Q: What does rev-vdW-DF2 give for Mo4Cr4CN7 [P3m1] (remark: doubtful)?
A: The DOS within ~0.4 eV of EF is 0.586 states/eV per atom.

Q: What does PBEsol give for the (010) surface of Mg2Bi [Amm2] (5.3 Å film)?
A: The avg. NN distance rNN is 3.017 Å, the z_max − z_min of the slab's atomic positions is 3.495 Å and the minimum interatomic distance is 2.961 Å.

Task: estimate the PBEsol result for TiMo2S4 [C2/m].
Answer: V/N 15.9 A^3/atom

Task: estimate the LDA result for a thin film exposing the (001) face of W (approximately 14 Å thick, with Nb on the outermost W sites).
Answer: vacuum work function 4.18 eV

Q: What does PBEsol give for a neutral carbon vacancy defect in TiNbCN [R3m] (28-atom simulation cell, with respect to the elemental phases)?
A: The defect formation enthalpy ΔHf is 0.92 eV.

Task: estimate the PBE result for Ag substituting for Cu in CuO [P42/mmc] (6.25% Ag).
Answer: unit cell dimension a 2.979 Å, unit-cell parameter c 5.170 Å, average distance from the dopant site to its 4 nearest neighbors 2.199 Å and change in cell volume per atom 1.975 %

Task: estimate the WC result for the (11-20) surface of Li3AgPCl [R3m] (d_slab = 3.5 Å).
Answer: electron affinity (EA) 2.04 eV

Q: What does MACE-MPA-0 (machine-learned potential) give for In4Ga6ScAlN12 [Cm]?
A: The compression modulus is 127 GPa.